Computed values

[transition-state theory on optB88-vdW//r2SCAN+rVV10] amorphous TiO₂ surface bearing 4.1 OH groups per nm², reaction O-H* + HfCl4 → O-HfCl3* + HCl at a full inhibitor layer of 3-hexyne (bound by hexyne + H* → C6H11*; 2.7 per nm²), 1.46 nm² supercell, gas pressure 10 Pa (remark: not checked against measurements; one patch of a glass that a learned potential made; the rate leaves out the wait in a deeper state, so may be far too fast; the separated products may be too high; with estimated vibrations): Arrhenius activation energy for desorption of the gaseous product at 250 °C = 0.56 eV, decadic logarithm of the rate constant for release of the gaseous product from the surface in s⁻¹ at 250 °C = 10.4
[r2SCAN+rVV10] wurtzite Al₀.₇₅Y₀.₂₅N(0001) film sandwiched between two Cu(111) electrodes under short-circuit boundary conditions, t_FE = 8 cation layers, ordered alloy (minority-cation zigzag chains), Cu (fcc) strained to the FE, abrupt interfaces, single domain (remark: not checked against measurements): zero-field out-of-plane polarisation of the structure at the film centre, referenced to the layered hexagonal structure = 115.1 μC cm⁻², electric flux density D at mid-thickness of the film = 115.4 μC cm⁻², out-of-plane strain ε_zz in the middle of the film (vs. bulk at the same in-plane lattice constants) = 0.1 %, average out-of-plane polar displacement of cations relative to anions in the bulk = 0.57 Å